Calculated properties

1. chalcopyrite BeSiAs2 (I-42d), temperature: 300: Boltzmann equation in PBEsol average lattice thermal conductivity at 300 K (PBEsol) 115.2 W m⁻¹ K⁻¹
2. monoclinic BiO4Ta (No. 15), temperature: 300: Boltzmann equation in PBEsol average lattice thermal conductivity at 300 K (PBEsol) 2.86 W m⁻¹ K⁻¹
3. tetragonal HgO8V2Zr (No. 82), temperature: 300: Boltzmann equation in PBEsol average lattice thermal conductivity at 300 K (PBEsol) 2.78 W m⁻¹ K⁻¹
4. 2H-CuO2Y (No. 194): Boltzmann equation in PBEsol average lattice thermal conductivity at 300 K (PBEsol) 17.55 W m⁻¹ K⁻¹